According to r2SCAN+U+rVV10, Cu2FeBr6 (space group C2/c) has a μ_0M_s of 0.19 T and an electron spin polarisation at εF of 100 %.
At the DFT (r2SCAN) level, CaBi2F11 (space group Ibam) shows an ε2 at 0.5 eV excluding the intraband (Drude) term of 0.08, an ε2 at 0.75 eV excluding the intraband (Drude) term of 1.9, an ε2 at 1 eV excluding the intraband (Drude) term of 2.1, an ε2 at 1.25 eV excluding the intraband (Drude) term of 0.80, an ε2 at 1.5 eV excluding the intraband (Drude) term of 0.21 and an ε2 at 2 eV excluding the intraband (Drude) term of 0.02.